| Crystal | Space group | System | Theory | Remark | Result |
|---|---|---|---|---|---|
| GaAl5P6 | P-4m2 | neutral Ga on the Al site (site 3 of 3), 48 atoms per supercell, pure elements as reference | hybrid DFT (HSE06) | doubtful: it includes the strain energy of another functional's geometry | formation energy E_f 0.4 eV |
| Sc2O2ClBr | Pmm2 | 2D slab, number of layers: 1 | HISS | - | electron effective mass 1.17 m₀ |
| Ta2AlC MAX phase | P63/mmc | Cd substituting for Al, 1 in 8 | DFT (PBEsol) | - | DOS within ~0.4 eV of E_F 0.326 states/eV per atom |
| Ru2PtGa3 | - | (010) surface slab, roughly 13 Å in thickness, a {110} face of the cubic parent, outermost ruthenium substituted with iridium | hybrid DFT (HSE06) | doubtful | work function φ 5.0 eV |